{"compound": "AlH(CH3) adsorbed on Al-terminated Al3Ti(110) precovered with 8.6 CH3 per nm²", "system": "1.4 nm² cell", "method": "rev-vdW-DF2", "remark": "the surface itself rearranges; the layer rearranges into a lower form than its reference; an adsorbed state may be short-lived; the layer has a lower arrangement that the search missed; the layer is metastable", "adsorbate-induced work function change [eV]": 0.04, "maximum harmonic vibrational wavenumber of the adsorbate [cm^-1]": 3048}